{"compound": "α-cristobalite SiO2(101) with 4.9 single silanols per nm²", "system": "band of the O-H stretch of weakly hydrogen-bonded OH bonded to Si (one mode per cell) at the reacting site before the step Al-O-H* + Hf(NMe2)4 → Al-O-Hf(NMe2)3* + HNMe2 (earlier: AlMe3 monomer binds at O-H and loses Me as CH4, then H2O replaces the grafted group's Me with OH, releasing CH4 (twice)), 1.6 nm² cell", "method": "rev-vdW-DF2", "mean length of the stretching bonds [Å]": 0.974}